First-principles data

At the r2SCAN+rVV10 level, the V monomer on monolayer MoTe2 (remark: the program warned about an electronic state) shows a shortest distance to an Te atom at the most stable adsorption site of 2.60 Å, a zad − z_top(clean) at the lowest-energy site of 1.45 Å, a q_Bader at the most stable adsorption site of 0.76 e and an adatom local spin magnetic moment, magnitude, by Hirshfeld analysis at the energetically most favourable site of 3.37 μB.